Computed values

r²SCAN+rVV10 gives the etch step F2(g) → F (on a further Si and a further Ge) + F (on its neighbour Si), with the surface's Si-Ge parted (the first reaction of F2 near the Ge-Si dimer bond of (*Ge)2(*SiH)GeH) on Si0.5Ge0.5(100)-(2×1) with its dimer atoms each bearing one H (1.22 nm² cell) (remark: one random arrangement of the alloy) a zero-point correction to the reaction energy (from the separated reactants to the product) of 0.04 eV.
HSE06 on r²SCAN geometries predicts that an O atom (bonded to 2 Ga and 2 Zn; to 2 Ga and 1 Zn without the defect; 2.99 Å from the defect) at an O vacancy (charge 0; the missing O was bonded to 3 Ga; nearest metals Ga at 1.6 Å, Ga at 1.8 Å, Ga at 2.4 Å, Zn at 2.7 Å and Ga at 3.5 Å) in amorphous phase of In-Ga-Zn-O with 1:2:1 cation stoichiometry (remark: such values missed their lab check; a learned potential made the glass) has a quadrupole coupling C_Q of ¹⁷O of -4.18 MHz.
ωB97M-V//ωB97X-D3(BJ) predicts that the gas-phase dissociation SnMe2(OMe)2⁺ → SnMe(OMe)2⁺ + CH3 (remark: not checked against measurements) has a dissociation energy at 0 K of 1.22 eV.
r²SCAN+rVV10 predicts that a surface O atom (bonded to 2 Si; 2.5 Å below the surface's top heavy atom; one of 16 alike) of low-cristobalite SiO2(101) with surface fluorine at an areal density of 4.9 nm⁻² has a shortest bond length O-Si of 1.61 Å and a longest bond length O-Si of 1.62 Å.
r²SCAN-D4/SMD//B3LYP-D4 predicts that the splitting of the Si–Si bond of the SiGe model cluster SiH2(OH)-Si(SiH3)2GeH3 with water as both reactant and solvent (3 further explicit waters, in pure water, direct path with no adduct) (remark: this method missed its lab check) has a Gibbs energy barrier at 25 °C (largest rise from the reactants or any minimum reached first) of 67.8 kJ/mol and a log10 of the Eyring rate per bond in s⁻¹ (25 °C, in pure water) of 0.9.
rev-vdW-DF2 gives Al(CH2CHCH2)(N(CH3)2) adsorbed on Al/Ni-terminated NiAl(110) (remark: this method missed its lab check) a formation energy (against Al(s), CH4(g), NH3(g) and H2(g)) of 2.97 eV.
r²SCAN gives indium-doped wurtzite GaN (33.3% of cation sites) (stress-free, one quasi-random Ga32In16N48 cell, lowest unconstrained path found for polarization reversal in 48 formula units) (remark: not checked against measurements) a switching barrier of 106.7 meV per formula unit.
r²SCAN gives cubic Al in Fm-3m (in shear on (001) along [110], other stresses relaxed) (remark: past the first instability in r2SCAN) a strain normal to the plane (at 21% shear strain) of 5.1 %, a strain normal to the plane (at 22.5% shear strain) of 5.8 %, a strain normal to the plane (at 24.5% shear strain) of 6.8 % and a strain normal to the plane (at 28% shear strain) of 8.5 %.
HSE06 predicts that orthorhombic In2Au2Sr in Pnma (r2SCAN structure, axes b < a < c) has a ballistic conductance per area (across the (111) plane) of 0.419 ×10¹⁵ S/m².
RPBE//r²SCAN+rVV10 gives the reaction Ge-H* + HfCl4 → Ge-HfCl3* + HCl (ligand exchange on a hydrogen-ended surface) on Ge(111) with each top-layer Ge atom bearing one H (1.25 nm² cell) (remark: not checked against measurements) an adsorption energy before reaction (negative if bound) of 0.39 eV, a reaction energy (from the separated reactants to the separated products) of 1.65 eV, a reaction energy (from the separated reactants to the adsorbed products, before desorption) of 1.90 eV and a desorption energy of the gaseous product of -0.25 eV.
LDA predicts that Zr-substituted rutile TiO2 (1 Zr_Ti per 8-f.u. cell) ((001) film at -2% biaxial strain, space group C2, the ideal rutile cell's axes a ≤ b) (remark: the same calculation in PBEsol on the r2SCAN+rVV10 structure missed its lab check) has an optical permittivity along a of 7.16, an optical permittivity along b of 7.16 and an optical permittivity along c of 8.19.
HSE06 on r²SCAN geometries predicts that an O atom (bonded to 2 In, 1 Ga and 1 Zn; to 1 In, 1 Ga and 1 Zn without the defect; 3.45 Å from the defect) at interstitial H (charge -1; as H on metal; nearest metals In at 1.7 Å, Zn at 2.7 Å, In at 2.7 Å, Zn at 3.9 Å and Ga at 3.9 Å) in reduced-density amorphous InGaZnO4 (ρ = 5.53 g cm⁻³) (remark: such values missed their lab check; a learned potential made the glass; usually not the lowest form at this charge; includes a lasting rearrangement of the glass) has a quadrupole coupling C_Q of ¹⁷O of 3.96 MHz.
CCSD(T)//ωB97X-D3(BJ) predicts that the gas-phase dissociative electron attachment e⁻ + CClBr2 → CClBr⁻ + Br (remark: not checked against measurements) has a thermochemical threshold energy at 0 K of 0.42 eV.
LAK gives orthorhombic Hg11K3 in Immm (r2SCAN structure, axes a < b < c) a ballistic conductance per area (across the (001) plane) of 0.233 ×10¹⁵ S/m², a ballistic conductance per area (across the (100) plane) of 0.248 ×10¹⁵ S/m², a ballistic conductance per area (across the (010) plane) of 0.228 ×10¹⁵ S/m², a ballistic conductance per area (across the (110) plane) of 0.247 ×10¹⁵ S/m², a ballistic conductance per area (across the (101) plane) of 0.256 ×10¹⁵ S/m² and a ballistic conductance per area (across the (011) plane) of 0.237 ×10¹⁵ S/m².
r²SCAN gives a Zn atom (neighbours O at 1.92, 1.95, 1.98 and 2.04 Å; nearest metal Zn at 2.75 Å; 2.43 Å from the defect) at interstitial H (charge +1; as a hydroxyl; nearest metals Zn at 2.4 Å, Zn at 2.4 Å, Zn at 2.6 Å, Zn at 2.7 Å and Zn at 2.7 Å) in amorphous In-Zn oxide (In:Zn = 1:5) (remark: such values missed their lab check; a learned potential made the glass) a quadrupole coupling C_Q of ⁶⁷Zn of 17.8 MHz and a field-gradient asymmetry η of 0.68.
B2GP-PLYP-D3(BJ)//ωB97X-D3(BJ) predicts that gaseous GaMe2(OtBu) (name: (tert-butoxo)dimethylgallium) (remark: not checked against measurements; the ion is at best metastable) has an adiabatic electron affinity of -0.02 eV and an anion vertical detachment energy of 0.96 eV.
HSE06 ΔSCF on r²SCAN+rVV10 geometries predicts that a C atom (bonded to 2 H, N and C; one of 4 alike) of gaseous tetrakis(ethylmethylamido)hafnium (Hf(NEtMe)4) (isolated molecule) (remark: its lab check passed, but lacked some of these elements) has a core-level C 1s binding energy (from the vacuum level, calibrated to one measured line) of 290.86 eV and a core-level C 1s binding-energy shift (relative to C bonded to 4 H in gaseous CH4) of 0.02 eV.
LDA + Kubo-Greenwood on PBEsol geometries predicts that randomly located hydrogen interstitial defects (H_i) in cubic ScAl3 in Pm-3m (5.8 per 100 lattice sites, begun on the site that a DFT search chose, atoms at rest, averaged over directions) (remark: not checked against measurements; the extrapolation to zero broadening is over 20% unsure; the interstitials may not be on their most stable site; another site could change it twofold or more) has a residual resistivity of 10.0 μΩ cm and a residual resistivity per defect concentration of 1.7 μΩ cm per % of sites.
PBE0-D3(BJ) predicts that the gas-phase reaction HfF4(NHMe2) → HfF4 + HNMe2 (remark: not checked against measurements) has a bond dissociation enthalpy at 298 K of 108.5 kJ/mol and a reaction entropy at 298 K and 1 bar of 154 J/(mol K).
r²SCAN+rVV10 gives the coincidence interface of Pnma NiSi(010) with two sheets of graphene (matched at 4:21 surface cells, rotated by 12.6°, graphene strained by 2.4% and 1%) (remark: the same calculation in r2SCAN missed its lab check; an idealized interface; a lower structure may exist) a work of adhesion of 0.42 J/m² and a work of separation (each face keeping its interfacial atoms) of 0.41 J/m².
optB88-vdW//rev-vdW-DF2 gives CH3O adsorbed on Ru(10-15) (1.35 nm² cell) (remark: a forced packing, past saturation) a mean formation energy per adsorbate (11.8 per nm², against CH4(g), H2O(g) and H2(g)) of 0.93 eV.
r²SCAN on r²SCAN+rVV10 geometries predicts that a Zr atom (bonded to 4 Br, and to 3 O of the surface) of intact adsorbed ZrBr4 on hydroxylated α-Al2O3(0001) surface with 15.3 bridging OH groups per nm² (coverage 0.73 per nm²) has a Bader charge of Zr (ground state) of 2.41 e, a Bader charge of Zr (with the core hole, counting its charge) of 2.27 e and an adsorbate's gain of Bader electrons with the core hole (which overstates the charge transfer) of 0.33.
GGA-PBEsol predicts that Zn/Ta co-doped zinc-blende GaN (33.3% Zn and 16.7% Ta, as fractions of cation sites) (stress-free, one quasi-random Ga24Zn16Ta8N48 cell) (remark: not checked against measurements) has a lattice constant a of 4.581 Å.
ωB97M-V without VV10//ωB97X-D3(BJ) gives gaseous Fe(C2H4)(CO)4 (name: tetracarbonyl(ethylene)iron) (remark: not checked against measurements) a mean static electronic polarizability of 16.6 Å³.
ωB97X-D3(BJ) gives the gas-phase reaction MoO2Br2 + Si(OH)(CH3)(OSiH3)2 → MoO2(OSi(CH3)(OSiH3)2)Br + HBr (second reactant: a molecular model of a silanol beside a methyl; surface modeled: a low-k organosilicate) a Mo-Br distance (reacting bond in the first reactant) of 2.38 Å, a Mo-Br Mayer bond order (reacting bond in the first reactant) of 1.03, a Hirshfeld charge on the Mo in the first reactant of 0.83 e, a H-O distance (reacting bond in the second reactant) of 0.96 Å and a H-O Mayer bond order (reacting bond in the second reactant) of 0.93.
ωB97M-V/SMD//B3LYP-D4 with no outer waters predicts that [Ni(OH)3(H2O)3] (solvent: water) (octahedral, doublet) has a HOMO energy of -10.054 eV, a LUMO energy (may be a diffuse state) of -1.207 eV, a continuum solvation energy of -157.1 kJ/mol and a dipole moment of 6.75 D.
rev-vdW-DF2//r²SCAN+rVV10 gives the reaction Hf(OtBu)4 → Hf(OtBu)3* + OtBu* (Hf(OtBu)4 = tetrakis(tert-butoxo)hafnium) at a full inhibitor layer of acetylacetone (enol) (bound by Hacac → C5H7O2* + ½ H2; 2.7 per nm²) on bare W(110) surface (1.48 nm² cell) (remark: not checked against measurements; from a constrained structure, not a true saddle; the inhibitors move aside, over an unknown barrier) a transition-state energy (relative to the separated reactants) of 4.26 eV, an activation barrier (from the adsorbed state) of 4.97 eV and a shift of the transition-state energy by the inhibitor (inhibited less uninhibited surface, each at its best site) of 6.49 eV.
DD-PBE0 on HSE06 geometries predicts that P on Si's site next to interstitial H in 4H-SiC in P63mc (4H polytype, charge +1, spin 1/2, on the hexagonal site of Si, about C3v symmetry, nucleus: P with 1 H at 1.75 Å and 3 C at 1.77 Å, part of the defect and with the most spin) (remark: this charge is never the stable one) has a net spin on the atom (in its Voronoi cell) of 0.392 electrons.
rev-vdW-DF2 predicts that the surface dissociation step SiClI2* + * → SiClI* + I* on Ni/Si-terminated NiSi(111) (remark: this method missed its lab check) has an activation barrier from the adsorbed reactant of 0.06 eV.
r²SCAN predicts that Cl at the Ir(111)/TiN(111) coincidence interface with Ti-terminated TiN (one solute atom per 1.02 nm², matched at 16:13 surface cells, rotated by 13.9°, TiN strained by 0.8% and 0.8%) (remark: this method missed its lab check; an idealized interface, with no sites tried inside the TiN; the conductor would break within itself first) has a Rice-Wang change in the work of separation per solute atom (negative if embrittling) (solute on the TiN fracture surface) of -6.75 eV and a change in the work of separation per area (solute on the TiN fracture surface) of -1.06 J/m².
r²SCAN ΔSCF on HSE06 geometries gives a Si atom (bonded to 1 F at 1.59 Å and 3 C at 1.86 to 1.87 Å; bonded to the added F; 0.3 Å into the 4H-SiC from the interface) at a Si dangling bond (backed by three C) with added F (charge 0; 0.5 Å into the amorphous SiO2 from the interface) in a stack of SiO2/4H-SiC(1-100) (remark: atoms' shifts narrowly missed their lab check; one small model of the interface; the frozen core made Si's shifts 12% too large in test molecules) a core-level Si 2p binding-energy shift (relative to the same atom without the defect) of 0.89 eV.
r²SCAN+rVV10 predicts that SiF4 on a Si(100)-(2×1) slab whose dimers each hold one NH2 and one H, with all NH2 on the same side of the row (coverage 0.85 per nm², intact) has a shortest bond from adsorbate Si to surface N of 2.00 Å, a shortest hydrogen bond (N-H···F, from the surface's H to the acceptor) of 2.15 Å and a largest change in Si-F bond length on adsorption of 0.055 Å.